Computed values

Compound, Symmetry, Method, Remark, Energy of mixing from Ga2AlN2P and Ga2AlN2Sb in the Cm structure [meV/atom]
Ga4Al2N4SbP, Cm, DFT (LDA), doubtful: it includes the strain energy of another functional's geometry, 39.37